First-principles data

| compound | symmetry | method | result |
|---|---|---|---|
| CaGaSnN3 | R3m | DD-RSH-CAM with spin-orbit coupling | calculated energy gap 2.93 eV |
| KMoO3F | P-6m2 | HSE06, of the electrons alone, at long wavelengths | refractive index anisotropy (Δn) 0.034; real part of the refractive index 1.424 |